Simulation summary

| Crystal | Case | Method | Remark | Nuclear quadrupole coupling constant C_Q of ²H [MHz] | Electric-field-gradient (EFG) asymmetry η |
|---|---|---|---|---|---|
| InGaZnO4 quenched into the amorphous state at 3 K ps⁻¹ | H atom (neighbours In at 1.77 Å (which has 5 O), In at 2.03 Å (5 O); nearest O at 2.36 and 2.52 Å) at an O vacancy holding one H (charge -1; as H on metal; the missing O was bonded to 2 In and 1 Ga; nearest metals Ga at 1.7 Å, In at 1.8 Å, In at 2.2 Å, Ga at 3.3 Å and Zn at 3.5 Å) | DFT-r2SCAN | such values missed their lab check, which had only other elements; a learned potential made the glass; it may ionize in a larger cell; metals trap two of the electrons, and in HSE06 such forms are almost never as stable as charge +1 | 0.057 | 0.41 |